{"compound": "KMgSb", "space_group": "P63mc", "method": "PBEsol", "lattice parameter a [Å]": 4.803, "c lattice constant [Å]": 11.65, "mass per unit volume [g/cc]": 2.642, "average nearest-neighbor distance [Å]": 3.038, "closest atom–atom distance [Å]": 2.789}
{"compound": "ordered In0.5Ga0.5As", "space_group": "P3m1", "method": "PBEsol", "cell volume per atom [Å^3/atom]": 25.5}
{"compound": "SnGe2 (100)", "space_group": "C2/m", "system": "12.6 Å thick hydrogen-passivated film", "method": "PBEsol", "calculated minimum vertical band gap [eV]": 0.230}
{"compound": "HfZrC2", "space_group": "Pmmn", "system": "neutral C vacancy (next to 4 Hf and 2 Zr), 32-atom cell", "method": "PBEsol", "near-Fermi-level density of states (DOS, window half-width ≈ 0.4 eV) [states/eV per atom]": 0.204}
{"compound": "Ti2Pt2GeSi", "space_group": "P-4m2", "system": "neutral Ti vacancy (site 1 of 2), under -0.75% of biaxial strain in the (001) plane, 48-atom cell, from the pure elements", "method": "PBEsol", "energy of formation [eV]": 4.64}
{"compound": "Li2Pt", "space_group": "P6/mmm", "system": "(11-20) surface, 10.4 Å film", "method": "PBE+SOC", "near-Fermi-level density of states (DOS, window half-width ≈ 0.2 eV) [states/eV per atom]": 0.311}
{"compound": "In5As3Sb2", "space_group": "Cm", "system": "Hg substituting for In (site 2 of 5), 6.67% Hg", "method": "PBE", "lattice parameter a [Å]": 14.95, "unit cell dimension b [Å]": 4.476, "c lattice constant [Å]": 11.04, "mean dopant–neighbour distance over the 4 closest atoms [Å]": 2.702, "relative change in volume per atom [%]": -0.142}
{"compound": "BaCoNiAs2 (100)", "space_group": "I-4m2", "system": "t_film = 6.1 Å", "method": "PBE", "average nearest-neighbor distance [Å]": 2.493, "z_max − z_min of the slab's atomic positions [Å]": 4.541, "closest atom–atom distance [Å]": 2.230}
{"compound": "Nb2AsP", "space_group": "Imm2", "system": "(010) surface, 6.8 Å film", "method": "PBE", "near-Fermi-level density of states (DOS, window half-width ≈ 0.2 eV) [states/eV per atom]": 0.583}
{"compound": "HfSTe", "space_group": "P3m1", "system": "two-dimensional crystal, 3-layer", "method": "PBE+D3(BJ)", "electron work function [eV]": 4.65}
{"compound": "InSb (indium antimonide)", "system": "slab cut parallel to the (110) plane, approx. thickness 11 Å, Bi instead of the outermost Sb", "method": "PBE0@PBE", "EA [eV]": 3.10}
{"compound": "β-Ge3N4", "space_group": "P63/m", "system": "(0001) surface, 4.7 Å film", "method": "HSE06@PBE", "EA [eV]": 5.68}
{"compound": "rocksalt scandium phosphide", "space_group": "Fm-3m", "system": "substitutional germanium impurity at the phosphorus site, site fraction 1/16", "method": "PBEsol", "near-Fermi-level density of states (DOS, window half-width ≈ 0.4 eV) [states/eV per atom]": 0.204}
{"compound": "MoGeSi (001)", "space_group": "Cmcm", "system": "t_film = 7.0 Å", "method": "PBE", "γ_surf [J/m²]": 1.83}
{"compound": "HfSiSe (hafnium silicon selenide)", "space_group": "P4/nmm", "system": "substitutional bromine impurity at the selenium site, -1% biaxial strain in the (001) plane, 1/16 doping", "method": "PBEsol", "remark": "doubtful", "energy of substitution [eV]": 0.86}
{"compound": "W2C (ditungsten carbide)", "space_group": "P-31m", "system": "substitutional phosphorus impurity at the carbon site (site 1 of 2), site fraction 1/9", "method": "PBE", "lattice parameter a [Å]": 5.337, "c lattice constant [Å]": 4.788, "mean dopant–neighbour distance over the 6 closest atoms [Å]": 2.348, "relative change in volume per atom [%]": 4.021}
{"compound": "rhombohedral cesium germanium chloride (11-20)", "system": "t_film = 7.7 Å", "method": "HSE06@PBE", "EA [eV]": 2.29}
{"compound": "Sn7ZnO8", "space_group": "Cm", "system": "two-dimensional crystal, number of layers: 1", "method": "PBE+D3(BJ)", "E_form [eV atom⁻¹]": -1.21}
{"compound": "Ag5HgSn2", "space_group": "Pm", "method": "PBEsol", "E_form [eV atom⁻¹]": -0.02}
{"compound": "HfZr3CN3", "space_group": "Pmmm", "system": "W substituting for Hf, 1 in 4", "method": "PBE", "near-Fermi-level density of states (DOS, window half-width ≈ 0.4 eV) [states/eV per atom]": 0.284}
{"compound": "zircon-type bismuth vanadate (110)", "system": "t_film = 7.7 Å", "method": "r²SCAN", "γ_surf [J/m²]": 0.63}
{"compound": "TiTaAl6", "space_group": "Cmmm", "system": "neutral tantalum monovacancy, 32 atoms/cell", "method": "PBE", "near-Fermi-level density of states (DOS, window half-width ≈ 0.4 eV) [states/eV per atom]": 0.323}
{"compound": "OsSb2 (osmium diantimonide)", "system": "slab cut parallel to the (100) plane, approx. thickness 9 Å, P instead of the outermost Sb", "method": "r²SCAN", "electron work function [eV]": 5.03}
{"compound": "T2-MgAl2C2", "space_group": "P-3m1", "system": "(10-11) surface, 5.2 Å film", "method": "r²SCAN", "average nearest-neighbor distance [Å]": 2.059, "z_max − z_min of the slab's atomic positions [Å]": 3.875, "closest atom–atom distance [Å]": 1.952}